First-principles data

r2SCAN+rVV10 gives antipolar o-HfO2 (Pbca) with 6.25% of cation sites occupied by Ca and 6.25% by W (stress-free, Hf28Ca2W2O64 SQS supercell, one configuration) a mean atomic charge of Ca from Bader analysis of 1.58 e, a mean atomic charge of Hf from Bader analysis of 2.73 e, a mean atomic charge of W from Bader analysis of 3.15 e and a mean atomic charge of O from Bader analysis of -1.34 e.